Formula & Symmetry & System & Functional & Remark & Result \\
\hline
fluorinated monoclinic ZrO$_{2}$($\bar{1}$11) surface at a F coverage of 18.0 nm⁻² & - & reaction ZrBr3* + F* + HBr(g) → ZrBr4* + HF(g) at a top Zr atom (originally bonded to 6 F; already out on the surface, 6.4 Å from its lattice site), for a reconstructed variant of the surface, lateral cell area 1.33 nm² & rev-vdW-DF2//r²SCAN+rVV10 & not checked against measurements; a state may be metastable; the surface has many rebuilt forms, and lower ones may exist; the surface is metastable, as it has a lower form & reaction energy of the ligand's uptake 0.49 eV \\
splitting of the silicon model compound Si(OH)$_{3}$-SiF$_{3}$ at the Si-Si bond by HF in water & - & 3 additional explicit H₂O, etchant at 1 mol L⁻¹, associative reaction path & B3LYP-D4/C-PCM & this method missed its lab check & Gibbs energy rise at 25 °C (between the two points that set ωB97M-V's barrier) 41.1 kJ/mol \\
non-crystalline In–Ga–Zn oxide with [In]:[Ga]:[Zn] = 3:1:1 & - & Zn atom (bonded to 4 O at 1.96 to 2.00 Å), defect-free quenched configuration #8 & HSE06 on r²SCAN geometries & such values missed their lab check; a learned potential made the glass & quadrupole coupling C_Q of ⁶⁷Zn 13.4 MHz \\
isolated Au adatom on W(110) under 3% biaxial tensile strain & - & - & r²SCAN+rVV10 & - & distance to the nearest W atom (at the easiest hop's saddle) 2.62 Å; height above the clean surface's outermost atom (at the easiest hop's saddle) 2.16 Å; Bader charge (at the easiest hop's saddle) -0.54 e; magnitude of its Hirshfeld spin moment (at the easiest hop's saddle) 0.00 μB \\
the reaction SiH3Cl* → SiH3* + Cl* on Si-terminated CoSi2(111) precovered with 3.4 (EtCp) per nm² & - & 1.49 nm² cell & RPBE//rev-vdW-DF2 & the layer rearranges into a lower form than its reference; the surface itself rearranges; the layer has a lower arrangement that the search missed; no saddle, and the path may rise further & energy of the proposed path's top above the separately adsorbed products 3.09 eV \\
reaction ZrCp2Cl2* + H* → ZrCp2Cl* + HCl* on Si-terminated ZrSi2(021) (axes c < a < b) & - & - & rev-vdW-DF2 & a lower path, on which other bonds change too, may exist; the barrier may be far too high, as the path may not begin at the reactant's lowest pose & Zr-Cl distance in the transition state (breaking bond) 3.41 Å; Cl-H distance in the transition state (forming bond) 1.47 Å; magnitude of the transition state's imaginary frequency (rigid slab) 108 cm-1; net Bader charge on the adsorbate in the transition state 0.10 e; zero-point correction to the forward barrier -0.09 eV \\
formation of [Ce(C$_{2}$H$_{3}$O$_{2}$)$_{2}$(H$_{2}$O)$_{6}$]²⁺ and 2 H$_{2}$O from [Ce(C$_{2}$H$_{4}$O$_{2}$)(OH)(H$_{2}$O)$_{7}$]³⁺ and C$_{2}$H$_{3}$O$_{2}$⁻ in aqueous solution & - & ligand, in any protonation state: acetate & ωB97M-V/SMD//B3LYP-D4 with 12 explicit outer waters & this method missed its lab check; the method's mean absolute error on like measurements is 2.5 log units & log10 of the binding constant at 25 °C 5.8; standard Gibbs energy of reaction at 25 °C -32.9 kJ/mol \\
Si & - & Co-Ga pair (Co$_{i}$–Ga$_{Si}$), charge 0, spin 1, about C3v symmetry, nucleus: Ga with 4 Si at 2.35 to 2.45 Å and 1 Co at 2.43 Å, part of the defect, 2.43 Å from the atom with the most spin & PBEsol on HSE06 geometries & the isotropic part lacks core polarization & isotropic ⁶⁹Ga hyperfine coupling a -8.76 MHz; axial ⁶⁹Ga hyperfine coupling b (A∥ = a + 2b) -9.85 MHz \\
GaP & - & vacancy-N pair (V$_{Ga}$–N$_{P}$), charge -3, C3v symmetry, local vibrational mode: the 2nd highest of 2, in a phonon gap & DFT-r2SCAN & - & share of the mode's kinetic energy (on the defect's N) 0.29; share of the mode's kinetic energy (on a Ga 1.92 Å from the defect's N, the highest in share of 3 such) 0.07; share of the mode's kinetic energy (on a Ga 1.92 Å from the defect's N, the 2nd highest in share of 3 such) 0.07; share of the mode's kinetic energy (on a Ga 1.92 Å from the defect's N, the 3rd highest in share of 3 such) 0.07; angle of the motion from a ⟨111⟩ direction (for the defect's N) 0 degrees \\
zincblende SiGe & - & Au dopant on a Si site (Au$_{Si}$), an ordered alloy, charge +1, spin 1, about C1 symmetry, nucleus: Si with 4 Ge at 2.38 to 2.42 Å, 3.98 Å from the atom with the most spin & r²SCAN on HSE06 geometries & the ground state is unsure & net spin on the atom (in its Voronoi cell) 0.027 electrons \\
4H-SiC & - & Sb dopant on a Si site (Sb$_{Si}$), 4H, hexagonal Si site, charge state +1 & r²SCAN + T-matrix & not checked against measurements; the defect's scattering is probably a little low; a charged defect's resonance can depend on the cell's size & lowest resonant phonon-scattering frequency (sharp or broad, from the scattering phase shifts) 5.0 THz \\
GaN & - & Au dopant on a Ga site (Au$_{Ga}$), 1×10²⁰ cm⁻³ of defects in the -2 charge state, neglecting phonon-carrier scattering & r²SCAN + T-matrix and Boltzmann transport & this method missed its lab check on dopants that give free carriers & mean phonon-defect scattering rate from the mass change alone (1 THz) 0.17 ns⁻¹; mean phonon-defect scattering rate from the mass change alone (1.5 THz) 1.1 ns⁻¹; mean phonon-defect scattering rate from the mass change alone (2 THz) 5.2 ns⁻¹; mean phonon-defect scattering rate from the mass change alone (3 THz) 110 ns⁻¹; mean phonon-defect scattering rate from the mass change alone (4 THz) 75 ns⁻¹; mean phonon-defect scattering rate from the mass change alone (6 THz) 33 ns⁻¹ \\
bare monoclinic-phase HfO$_{2}$ ($\bar{1}$11) substrate & - & F atom (in F5W; bonded to W; 1.9 Å above the adsorbate-free surface's top heavy atom; one of 2 alike) of the adsorbed product of the step WF6 → WF5* + F*, adsorption density 0.76 nm⁻² & r²SCAN on r²SCAN+rVV10 geometries & the product may have lower forms; less sure, as electrons probably drifted into a level that the hole pulls down & Bader charge of F (with the core hole, counting its charge) 0.04 e; adsorbate's gain of Bader electrons with the core hole (which overstates the charge transfer) 0.32 \\
(101) face of α-cristobalite (SiO$_{2}$) bearing 4.9 single silanols (≡Si–OH) per square nanometre & - & reaction O-SiHCl2* + H2 → O-SiH2Cl* + HCl (co-reactant's ligand exchange; following O-H* + SiHCl3 → O-SiHCl2* + HCl; the grafted Si is bonded to one O of the surface), lateral cell size 1.63 nm² & transition-state theory on rev-vdW-DF2//r²SCAN+rVV10 & r2SCAN+rVV10 missed its lab check on barriers & log10 of the rate of crossing the barrier in s⁻¹ (from the gas at 1 Torr, per free site, 100 °C) -23.2; log10 of the rate of crossing the barrier in s⁻¹ (from the gas at 1 Torr, per free site, 200 °C) -17.4; log10 of the rate of crossing the barrier in s⁻¹ (from the gas at 1 Torr, per free site, 300 °C) -13.7; log10 of the rate of crossing the barrier in s⁻¹ (from the gas at 1 Torr, per free site, 400 °C) -11.0 \\
the reaction Ru(CH2CHCHCH2)(PhEt)* → Ru(cyclo[C(CH2CH2)CHCHCHCHCH])(CH2CHCHCH2)* + H* on Ru(10-15) precovered with 5.9 O per nm² & - & 1.69 nm² cell, PhEt: ethylbenzene & harmonic transition-state theory on rev-vdW-DF2 & this method missed its lab check on clean surfaces' barriers; the layer rearranges into a higher form than its reference, and a lower one may exist; the search may have missed a lower arrangement of the layer; may be too fast, as any rise to the separated fragments isn't counted & log10 of the forward rate constant in s⁻¹ (200 °C) 5.6; log10 of the forward rate constant in s⁻¹ (300 °C) 6.6; log10 of the forward rate constant in s⁻¹ (400 °C) 7.3; log10 of the reaction probability per collision from the gas (300 °C, if the layer doesn't block it) 0.0 \\
non-crystalline In–Ga–Zn oxide with [In]:[Ga]:[Zn] = 4:1:1 & - & O atom (neighbours Zn at 1.96 Å (which has 5 O), In at 2.04 Å (5 O), In at 2.06 Å (6 O); 3.15 Å from the defect) at an O vacancy holding one H (charge -1; as H on metal; the missing O was bonded to 3 In; nearest metals In at 1.4 Å, In at 2.2 Å, In at 2.6 Å, In at 3.6 Å and Ga at 3.8 Å) & LAK on r²SCAN geometries & such values missed their lab check; a learned potential made the glass; metals trap two of the electrons, and in HSE06 such forms are almost never as stable as charge +1; includes a lasting rearrangement of the glass & quadrupole coupling C_Q of ¹⁷O 5.04 MHz; field-gradient asymmetry η 0.28 \\
In$_{2}$O$_{3}$ with an amorphous structure & - & O atom (bonded to 3 In at 2.06 to 2.12 Å) (the lower in coupling of 2 such), defect-free quenched configuration #6 & DFT-r2SCAN & such values missed their lab check; a learned potential made the glass & quadrupole coupling C_Q of ¹⁷O 4.97 MHz; field-gradient asymmetry η 0.65 \\
cubic BAs & No. 216 & Co$_{i}$ migration, path: the lowest for long-range travel, charge 0 & DFT-HSE06 & not checked against measurements & migration barrier 1.42 eV; migration volume (positive if pressure raises the barrier) 3.8 Å³; slope of the migration barrier with tensile biaxial strain in the (001) plane (minimum over orientations) -65 meV/%; slope of the migration barrier with tensile biaxial strain in the (001) plane (maximum over orientations) -47 meV/%; slope of the migration barrier with tensile strain under uniaxial stress along [110] (minimum over orientations) -57 meV/%; slope of the migration barrier with tensile strain under uniaxial stress along [110] (maximum over orientations) 11 meV/% \\
hydroxylated ($\bar{1}$11) surface of monoclinic ZrO$_{2}$ with 4.5 bridging OH groups per nm² & - & surface O atom (bonded to 3 Zr, and to Si of the adsorbate; 1.0 Å below the adsorbate-free surface's top heavy atom) beside intact adsorbed trisilylamine, adsorption density 0.75 nm⁻² & r²SCAN+rVV10 & - & shortest bond length O-Zr 2.19 Å; longest bond length O-Zr 2.33 Å; bond length O-Si (to the adsorbate) 1.82 Å \\
the aqueous cleavage of the Si-O bond of SiH(CH3)2-OSiH3 (a cluster model of a silylated oxide or low-k film) by water (helped by H3PO4) & - & 3 further explicit waters, etchant at 1 mol/L, associative path & ωB97M-V/SMD//B3LYP-D4 & this method missed its lab check & electronic energy of the reactant complex relative to the separated reactants -35.1 kJ/mol; electronic energy of the first transition state relative to the separated reactants (Si-O forms and 2 H transfers) 37.0 kJ/mol; electronic energy of the intermediate relative to the separated reactants (adduct) 29.8 kJ/mol; electronic energy of the second transition state relative to the separated reactants (Si-O breaks and H transfer) 37.1 kJ/mol; electronic energy of the product complex relative to the separated reactants -23.6 kJ/mol \\
gaseous S(OtBu)2⁺ & - & doublet, cation of: bis(tert-butoxo)sulfur & ωB97X-D3(BJ) & - & shortest S-O distance (center to ligand) 1.521 Å; longest S-O distance (center to ligand) 1.551 Å; O-S-O angle 106 degrees \\
hexagonal La2O3 & P-3m1 & Y on La's site next to Y on La's site, charge -1, spin 1/2, about C1 symmetry, nucleus: La with 7 O at 2.34 to 2.93 Å, 3.79 Å from the atom with the most spin & DFT-HSE06 & the defect's images may have set the spin's place; the isotropic part lacks core polarization & isotropic ¹³⁹La hyperfine coupling a -2.07 MHz; axial ¹³⁹La hyperfine coupling b (A∥ = a + 2b) 5.03 MHz \\
a single Au adatom at a close-packed step of Rh(100) & - & - & r²SCAN+rVV10 & the program warned about an electronic state; the slab's magnetism may be an artefact & energy at the step's foot relative to the terrace -0.271 eV \\
Ge & - & P-C pair (P$_{Ge}$–C$_{Ge}$), spin-polarized, total moment 1 μB at charge state 0 and 0 μB at charge state -1 & HISS + one-dimensional multiphonon theory with HSE06 coupling & the pair isn't bound at some charges; from an extrapolated curve; other routes probably dominate; such values missed their lab check badly, and real capture can be far faster & direct multiphonon capture cross-section at 300 K (hole capture at charge -1) 3.6e-23 cm² \\